GGA-PBEsol predicts that a freestanding sheet of NiBi2F8 has an ionisation energy of 7.0 eV.
DFT-LDA gives the (11-20) surface of BiGaTeO6 (P312) (10.4 Å film) an ionisation energy of 7.3 eV.
HISS gives the (11-20) surface of Sn4GeTe5 (R-3m) (4.4 Å film) an ionisation energy of 4.8 eV.
HSE12 predicts that Cd3S2Se (010) (Fdd2, no. 43) (6.3-Å-thick slab) has an ionisation energy of 6.6 eV.